DFT results

| crystal | symmetry | system | theory | remark | result |
|---|---|---|---|---|---|
| Zn3GeSe4 | - | sheet | PBE | - | formation enthalpy -0.1 eV atom⁻¹ |
| MgSiN2 | P3m1 | - | PBEsol | - | formation enthalpy -1.0 eV atom⁻¹ |
| ordered Sn2.5Ge0.5C2 | R3m | +1.5% biaxial strain in the (0001) plane, other dimensions held | rev-vdW-DF2 | - | average nearest-neighbor distance ⟨dNN⟩ 2.259 Å; shortest Ge–X distance (X in the first shell) 2.552 Å; d_max from Ge to its first coordination shell 2.702 Å |
| ordered AlP0.5Sb0.5 | R3m | +1% biaxial strain in the (0001) plane | r2SCAN+rVV10 | - | energy relative to the unstrained structure 2.234 meV per atom; half-trace of the in-plane stress tensor (compression negative) 1.461 GPa |
| Pb3Zn3STe5 | P3m1 | - | PET-OMat-S+D3(BJ) (machine-learned potential) | without LO-TO splitting | ω_max(Γ) 228 cm-1 |
| TaSbO5 | Pmc21 | - | r2SCAN | - | theoretical density 6.631 g/cm^3; average nearest-neighbor distance ⟨dNN⟩ 1.920 Å; a 3.826 Å; b-axis lattice constant 3.856 Å; unit-cell parameter c 12.99 Å; mean bond length between the Sb site and its 5 nearest neighbours 1.948 Å |
| HfSi3C4 | P3m1 | at 1.5 GPa | GFN1-xTB (tight binding) | doubtful | directional harmonic mean hole mass ⟨1/mh*⟩⁻¹ 2.405 m₀ |
| ordered WS1.25Te0.75 | P3m1 | - | PBE+D3(BJ) | - | a 3.273 Å; unit-cell parameter c 25.50 Å; theoretical density 8.971 g/cm^3; average nearest-neighbor distance ⟨dNN⟩ 2.520 Å; shortest S–X distance (X in the first shell) 2.416 Å; d_max from S to its first coordination shell 2.435 Å |
| SiGe | Pmma | -2.4% biaxial strain in the (100) plane | GFN1-xTB (tight binding) | - | energy relative to the unstrained structure 12.30 meV per atom; half-trace of the in-plane stress tensor (compression negative) -3.471 GPa |
| CsScCl4 | P42/nmc | +2% biaxial strain in the (001) plane, other dimensions held | rev-vdW-DF2 | - | directional harmonic mean hole mass ⟨1/mh*⟩⁻¹ 2.142 m₀ |
| In2AlGaN3As | Cm | - | r2SCAN | - | N(E) within ~0.2 eV of EF 0.098 states/eV per atom |
| SbTaP2I2 | P-6m2 | - | LDA | - | N(E) within ~0.2 eV of EF 0.431 states/eV per atom |